Calculated properties

hexagonal GaInO<sub>3</sub> by DFT-LDA -> calculated widest gap near the Fermi level 1.706 eV, calculated gap between filled and empty levels 1.706 eV; vs measured: GaInO3 (β-Ga2O3 type, C2/m): band gap = 3.3 eV (approximate)
tetragonal palladium sulfide, Ca<sub>Pd</sub> (site 3 of 3), 1 of 16 replaced by HSE -> calculated widest gap near the Fermi level 0.945 eV, calculated gap between filled and empty levels 0.945 eV; vs measured: undoped PdS (P42/m): band gap = 1.6 eV